{"formula": "an O vacancy in amorphous InGaZnO4 (cooled at 270 K/ps)", "case": "mean over sites", "xc": "HSE06 + transition-state theory with r²SCAN prefactors", "remark": "a learned potential made the glass; not checked against measurements; leaves out hops that are too fast for the theory, which lowers the mean", "log10 of the vacancy hop rate (s⁻¹), lowest-barrier hop, charge state +2, 100 °C": 3.8, "log10 of the vacancy hop rate (s⁻¹), lowest-barrier hop, charge state +2, 250 °C": 6.4}